Within ωB97M-V/C-PCM//B3LYP-D4, Ge–Si bond cleavage in Ge(SiH3)(OH)2-SiH3 (a cluster model of SiGe) by HF in aqueous solution (4 further explicit waters, etchant at 1 mol/L, an alternative to the lowest path found, associative path) (remark: this method missed its lab check; ωB97M-V's barriers for Ge and SiGe are far above those from measured etch rates) is found to have a ΔG‡ at 25 °C (maximum rise in G from the reactants or any prior minimum) of 155.6 kJ/mol. the oxidation of the Si–H bond in the silicon cluster model Si(SiH3)3–H by aqueous H2O2 (2 further explicit waters, etchant at 1 mol/L, an alternative to the lowest path found, one-step oxidation) was studied in ωB97M-V/SMD//B3LYP-D4 (remark: this method missed its lab check; a closed shell was kept, though an open one is lower; probably too high, as this functional overestimates saddles with a long O-O bond), where its ΔG‡ at 25 °C (maximum rise in G from the reactants or any prior minimum) equals 177.2 kJ/mol. Al–As bond cleavage in Al(OH)2(H2O)-AsH2 (a cluster model of AlAs) by HBr in aqueous solution (3 further explicit waters, etchant at 1 mol/L, its parts already together, direct path with no adduct) was studied in r²SCAN-D4/SMD//B3LYP-D4 (remark: this method missed its lab check; the metal has fewer neighbors than in many solids, so may react far more easily than its film; the metal may hold too few waters; ωB97M-V's barriers on metals are below measured ones), where its ΔG‡ at 25 °C (maximum rise in G from the reactants or any prior minimum) equals 40.1 kJ/mol and its log10 of the per-bond transition state theory rate in s⁻¹ at 25 °C with 1 M preformed etchant complex equals 5.8. Within ωB97M-V/SMD//B3LYP-D4, the aqueous cleavage of the Hf-N bond of Hf(OH)3-NHHf(OH)3 (a cluster model of the oxidised surface of a nitride of Hf) by H2O2 (keeping its O-O bond) (3 further explicit waters, etchant at 1 mol/L, a path on which the metal first binds the new group) (remark: this method missed its lab check; the metal has fewer neighbors than in many solids, so may react far more easily than its film; the metal may hold too few waters; ωB97M-V's barriers on metals are below measured ones; forms with a further bridge, which can be much lower, were left out) is found to have a ΔG‡ at 25 °C (maximum rise in G from the reactants or any prior minimum) of 68.6 kJ/mol and a log10 of the pseudo-first-order Eyring rate constant per bond in s⁻¹ at 25 °C and 1 mol/L etchant of 0.8.